Calculated properties

r2SCAN predicts that AsP2Pd7 (I4/mmm) has a V/N of 15.2 Å³ per atom. r2SCAN predicts that magnesium orthotitanate (Pbam) has a V/N of 10.2 Å³ per atom.